DFT results

crystal	method	remark	result
amorphous gallium indium tin oxide (Ga0.45In0.4Sn0.15O1.575)	r2SCAN+rVV10	a learned potential made the glass	density 6.116 g/cm³; Young's modulus 115.303 GPa; mean coordination of the cations 5.142; mean bond length 2.032 Å; formation energy -1.873 eV/atom
amorphous Fe–Zr–B (57 at.% Fe, 8 at.% Zr and 35 at.% B)	r2SCAN meta-GGA	a learned potential made the glass	harmonic heat capacity (500 K) 0.533 J/(g K); harmonic heat capacity (600 K) 0.546 J/(g K)